LDA gives CrMnAs2 (space group Pmn21) a density of states within about 0.2 eV of the Fermi level of 0.691 states/eV per atom, a spin polarisation near the Fermi level of 4.47 % and a largest spin moment on one atom of 1.899 μB.
WC gives A15 V₃Au (space group Pm3̄n) (uniaxially strained by +1% along [001]) a density of states within about 0.2 eV of the Fermi level of 1.797 states/eV per atom.
mBEEF predicts that Ge6SiC (space group P3m1) has a density of states within about 0.2 eV of the Fermi level of 0.056 states/eV per atom.
r2SCAN+D3(BJ) gives SnV₂Te₃Se₃ (space group P3m1) a density of states within about 0.2 eV of the Fermi level of 0.695 states/eV per atom, a spin polarisation near the Fermi level of 48.11 % and a largest spin moment on one atom of 1.549 μB.